compound & case & theory & remark & energy of the activated complex (ref. charge-neutral passivated site alone and free H2O) [eV] \\
\hline
a C dangling bond (backed by three Si) near the interface of SiO2 on the polar faces of 4H-SiC & 0.8 Å into the 4H-SiC from interface 2, the C face, (000-1), of 4H-SiC against SiO2, total charge 0, reaction: C-H + H2O → C-OH + H2 & HISS & one path at one site in one model; a lower spin state wasn't relaxed; not checked against measurements & 6.60 \\
Si dangling bond backed by two Si and one Ge near the interface of the HfO2/SiO2 stack on Si0.75Ge0.25(001) strained to Si & 0.4 Å into the Si0.75Ge0.25 from interface 1, the upper (001) face of Si0.75Ge0.25 against SiO2, total charge 0, reaction: Si-H + H2O → Si-OH + H2 & HSE06 & one path at one site in one model; not checked against measurements & 1.54 \\
threefold-coordinated As atom (two Ga neighbors, one Al neighbor, one dangling bond) near the Al2O3/As-terminated GaAs(001) interface & 1.0 Å into the GaAs from interface 2, the lower As-terminated (001) face of GaAs against Al2O3, total charge 0, reaction: As-H + H2O → As-OH + H2 & r2SCAN & one path at one site in one model; more than one step, with one saddle converged; not checked against measurements & 2.58 \\
threefold-coordinated Si atom with one dangling bond and three Si neighbours, near the interface between Al2O3 and Si(001) & 0.5 Å into the Si from interface 2, the lower (001) face of Si against Al2O3, total charge 0, reaction: Si-F + H2O → Si-OH + HF & HSE06 & one path at one site in one model; an end point may not be fully relaxed; more than one step, with one saddle converged; not checked against measurements & 1.27 \\